{"formula": "a-InZnO (In:Zn = 1:1)", "case": "In atom (bonded to 4 O; to 5 O without the defect; 2.44 Å from the defect) at an O vacancy holding one H (charge +1; as H on metal; the missing O was bonded to 1 In and 2 Zn; nearest metals Zn at 1.8 Å, Zn at 1.9 Å, In at 2.4 Å, In at 3.4 Å and Zn at 3.5 Å)", "xc": "r2SCAN", "remark": "such values missed their lab check, which had only other elements; a learned potential made the glass", "quadrupole coupling C_Q of ¹¹⁵In [MHz]": 282, "field-gradient asymmetry η": 0.35}
{"formula": "amorphous mixed oxide of indium, gallium and zinc in the atomic proportions 1:2:1", "case": "In atom (bonded to 5 O; 2.76 Å from the defect) at interstitial H (charge -1; as a hydroxyl; nearest metals Zn at 2.3 Å, Ga at 2.6 Å, In at 2.7 Å, In at 2.7 Å and In at 2.8 Å)", "xc": "r2SCAN", "remark": "such values missed their lab check, which had only other elements; a learned potential made the glass; metals trap two of the electrons, and in HSE06 such forms are almost never as stable as charge +1; includes a lasting rearrangement of the glass; the sign means little, as η is near 1", "quadrupole coupling C_Q of ¹¹⁵In [MHz]": -256, "field-gradient asymmetry η": 0.99}
{"formula": "a-InZnO (In:Zn = 5:1)", "case": "In atom (bonded to 5 O; 3.43 Å from the defect) at an O vacancy holding one H (charge +1; as H on metal; the missing O was bonded to 4 In; nearest metals In at 2.0 Å, In at 2.4 Å, In at 2.4 Å, In at 2.9 Å and In at 3.4 Å)", "xc": "r2SCAN", "remark": "such values missed their lab check, which had only other elements; a learned potential made the glass", "quadrupole coupling C_Q of ¹¹⁵In [MHz]": 193, "field-gradient asymmetry η": 0.36}
{"formula": "amorphous mixed oxide of indium, gallium and zinc in the atomic proportions 3:2:1", "case": "In atom (bonded to 6 O; 2.48 Å from the defect) at an O vacancy (charge +2; the missing O was bonded to 3 In and 1 Zn; nearest metals In at 2.3 Å, In at 2.3 Å, Zn at 2.5 Å, In at 2.5 Å and Ga at 3.4 Å)", "xc": "HSE06 on r2SCAN geometries", "remark": "such values missed their lab check, which had only other elements; a learned potential made the glass; includes a lasting rearrangement of the glass", "quadrupole coupling C_Q of ¹¹⁵In [MHz]": 269}
{"formula": "amorphous mixed oxide of indium, gallium and zinc in the atomic proportions 1:4:1", "case": "In atom (bonded to 5 O; to 6 O without the defect; 2.52 Å from the defect) at an O vacancy holding one H (charge +1; as H on metal; the missing O was bonded to 1 In and 2 Ga; nearest metals Ga at 2.1 Å, In at 2.5 Å, Ga at 2.6 Å, Ga at 3.2 Å and Ga at 3.4 Å)", "xc": "HSE06 on r2SCAN geometries", "remark": "such values missed their lab check, which had only other elements; a learned potential made the glass", "quadrupole coupling C_Q of ¹¹⁵In [MHz]": 297}
{"formula": "amorphous In-Ga-Zn oxide (In:Ga:Zn = 10:1:1)", "case": "In atom (bonded to 6 O; 3.78 Å from the defect) at interstitial H (charge -1; as a hydroxyl; nearest metals In at 2.7 Å, In at 2.8 Å, Zn at 2.9 Å, In at 3.2 Å and In at 3.3 Å)", "xc": "HSE06 on r2SCAN geometries", "remark": "such values missed their lab check, which had only other elements; a learned potential made the glass; it may ionize in a larger cell; metals trap two of the electrons, and in HSE06 such forms are almost never as stable as charge +1", "quadrupole coupling C_Q of ¹¹⁵In [MHz]": -338}
{"formula": "a-InZnO (In:Zn = 2:1)", "case": "In atom (bonded to 5 O; 2.42 Å from the defect) at interstitial H (charge -1; as a hydroxyl; nearest metals Zn at 2.2 Å, In at 2.3 Å, In at 2.4 Å, In at 2.6 Å and Zn at 2.7 Å)", "xc": "LAK on r2SCAN geometries", "remark": "such values missed their lab check, which had only other elements; a learned potential made the glass; it may ionize in a larger cell; metals trap two of the electrons, and in HSE06 such forms are almost never as stable as charge +1; includes a lasting rearrangement of the glass", "quadrupole coupling C_Q of ¹¹⁵In [MHz]": 225}
{"formula": "amorphous mixed oxide of indium, gallium and zinc in the atomic proportions 1:3:2", "case": "In atom (bonded to 5 O; 2.68 Å from the defect) at an O vacancy (charge +2; the missing O was bonded to 1 In, 1 Ga and 2 Zn; nearest metals Ga at 2.0 Å, Zn at 2.1 Å, Zn at 2.5 Å, In at 2.7 Å and Ga at 3.5 Å)", "xc": "HSE06 on r2SCAN geometries", "remark": "such values missed their lab check, which had only other elements; a learned potential made the glass; includes a lasting rearrangement of the glass", "quadrupole coupling C_Q of ¹¹⁵In [MHz]": -363}
{"formula": "a-InGaO (In:Ga = 2:1)", "case": "In atom (bonded to 4 O and 1 H; to 5 O without the defect; 1.95 Å from the defect) at an O vacancy holding two H (charge 0; as two H on metals; the missing O was bonded to 2 In and 2 Ga; nearest metals Ga at 2.0 Å, Ga at 2.0 Å, In at 2.6 Å, In at 2.6 Å and Ga at 3.5 Å)", "xc": "r2SCAN", "remark": "such values missed their lab check, which had only other elements; a learned potential made the glass", "quadrupole coupling C_Q of ¹¹⁵In [MHz]": -267, "field-gradient asymmetry η": 0.76}
{"formula": "a-InGaO (In:Ga = 1:1)", "case": "In atom (bonded to 5 O; 3.43 Å from the defect) at an O vacancy (charge 0; the missing O was bonded to 1 In and 2 Ga; nearest metals Ga at 1.5 Å, In at 1.6 Å, Ga at 2.6 Å, Ga at 3.3 Å and In at 3.4 Å)", "xc": "r2SCAN", "remark": "such values missed their lab check, which had only other elements; a learned potential made the glass; the sign means little, as η is near 1", "quadrupole coupling C_Q of ¹¹⁵In [MHz]": -234, "field-gradient asymmetry η": 0.95}
{"formula": "amorphous mixed oxide of indium, gallium and zinc in the atomic proportions 3:1:2", "case": "In atom (neighbours O at 2.06, 2.13, 2.19, 2.22 and 2.22 Å; nearest metal Ga at 3.04 Å; 1.96 Å from the defect) at an O vacancy (charge +2; the missing O was bonded to 2 In, 1 Ga and 1 Zn; nearest metals In at 2.0 Å, Ga at 2.1 Å, In at 2.6 Å, Zn at 2.8 Å and Zn at 3.2 Å)", "xc": "HSE06 on r2SCAN geometries", "remark": "such values missed their lab check, which had only other elements; a learned potential made the glass; includes a lasting rearrangement of the glass", "quadrupole coupling C_Q of ¹¹⁵In [MHz]": -87, "field-gradient asymmetry η": 0.67}
{"formula": "amorphous In-Ga-Zn oxide (In:Ga:Zn = 1:1:4)", "case": "In atom (with a share of the trapped electrons; neighbours O at 2.05, 2.13, 2.18 and 2.19 Å; nearest metal Zn at 2.84 Å; 6.68 Å from the defect) at interstitial H (charge -1; as a hydroxyl; nearest metals Zn at 2.5 Å, Zn at 2.5 Å, Zn at 2.5 Å, Zn at 2.8 Å and Ga at 3.2 Å)", "xc": "LAK on r2SCAN geometries", "remark": "such values missed their lab check, which had only other elements; a learned potential made the glass; it may ionize in a larger cell; metals trap two of the electrons, and in HSE06 such forms are almost never as stable as charge +1", "quadrupole coupling C_Q of ¹¹⁵In [MHz]": 191, "field-gradient asymmetry η": 0.36}